{"compound": "lithium copper manganese oxide Li3Cu3Mn2O10", "space_group": "C2/m", "method": "HSE06", "E_g (HSE06) [eV]": 2.62}
{"compound": "CoB2O4", "space_group": "C2/c", "method": "r2SCAN+U", "volume [Å^3/atom]": 7.9}